{"compound": "La₃Ni₄Ge₂Si₂(001)", "space_group": "I4/mmm, #139", "system": "spin polarization neglected", "method": "r2SCAN+rVV10", "specific surface energy [J m⁻²]": 0.60}
{"compound": "BaAcTl₂(331)", "space_group": "Fm3̄m, #225", "method": "r2SCAN+rVV10", "specific surface energy [J m⁻²]": 0.71}
{"compound": "Li₂BaO₂(001)", "space_group": "Pnma, #62", "method": "r2SCAN", "specific surface energy [J m⁻²]": 0.70}
{"compound": "LiLaSb(331)", "space_group": "F4̄3m, #216", "method": "r2SCAN", "specific surface energy [J m⁻²]": 0.48}
{"compound": "CaLuPd2", "space_group": "Fm-3m", "system": "(110) surface", "method": "r2SCAN", "specific surface energy [J m⁻²]": 0.94}
{"compound": "TlCl₃(101̄0)", "space_group": "R3̄c, #167", "method": "r2SCAN+rVV10", "specific surface energy [J m⁻²]": 0.24}
{"compound": "LiPr₂Ni₂(100)", "space_group": "P4/mbm, #127", "system": "spin polarization neglected", "method": "r2SCAN", "remark": "perhaps lowered by a distortion", "specific surface energy [J m⁻²]": 0.93}
{"compound": "RbAu₅(213̄1)", "space_group": "P6/mmm, #191", "method": "r2SCAN", "specific surface energy [J m⁻²]": 0.71}